Simulation summary

compound, space group, system, method, remark, result
orthorhombic Hf6Nb2CrIn3, "Cmmm, No. 65", -, PET-OMat-S (machine-learned potential), -, volume 21 Å³/atom
tetragonal ZrCuAl5, "P4/mmm, No. 123", -, rVV10, -, formation energy -0.3 eV/atom
tetragonal TaSi5Mo2Ru4, "I4/mmm, No. 139", -, LDA, -, density of states within about 0.4 eV of the Fermi level 0.477 states/eV per atom
tetragonal Zr2Pt2GaSb, "I-42d, No. 122", +0.8% uniaxial strain along [110], PBEsol, -, lowest optical phonon at the zone centre (negative if imaginary) 96.93 cm⁻¹
cubic CaZnSn, "F-43m, No. 216", -, PBEsol, -, bulk modulus 50 GPa
trigonal Y3AuZn2, "P-3m1, No. 164", -, LDA, -, volume 21 Å³/atom
monoclinic BaSrScNbO6, "Cm, No. 8", -, r2SCAN, without LO-TO splitting, highest zone-center phonon frequency 810 cm-1
tetragonal Ba2Ta2Se2OF2, "I4/mmm, No. 139", -, GAM, -, formation energy -1.7 eV/atom